Calculated properties

Formula & Symmetry & System & Theory & Remark & Harmonic average of the effective mass of holes over crystal directions [m_e] \\
\hline
C13H16Ru & P212121 & at 8 GPa & HSE06+D3 & doubtful & 4.365 \\
ordered Zr0.75Ti0.25O2 & P-43m & under 2.5 GPa pressure & DFT (r2SCAN) & doubtful & 2.360 \\